DFT results

Pt3NiGeSi3 (Pm) by DFT (PBEsol) -> lattice constant a 5.479 Å, lattice constant b 3.559 Å, lattice constant c 5.952 Å, density 11.46 g/cm³, mean distance to the nearest neighbour 2.378 Å, β of the conventional cell 90.09 °
Hf4PtSi3 (Pm), +1.5% biaxial strain in the (001) plane by DFT (PBE) -> lattice constant a 5.394 Å, lattice constant b 3.868 Å, lattice constant c 6.978 Å, density 11.33 g/cm³, mean distance to the nearest neighbour 2.633 Å, shortest distance from Hf to its first shell of neighbours 2.745 Å
SrTi$_{2}$HfO$_{6}$ (R32) by DFT (PBE) -> lattice constant a 5.592 Å, lattice constant c 13.22 Å, density 6.371 g/cm³, mean distance to the nearest neighbour 2.027 Å
Ag5Pb2O6 (P-31m) by r2SCAN meta-GGA -> lattice constant a 5.958 Å, lattice constant c 6.466 Å, density 8.768 g/cm³, mean distance to the nearest neighbour 2.169 Å, shortest distance from O to its first shell of neighbours 2.120 Å, longest distance from O to its first shell of neighbours 2.312 Å [experiment: a = 5.932, c = 6.41 Å]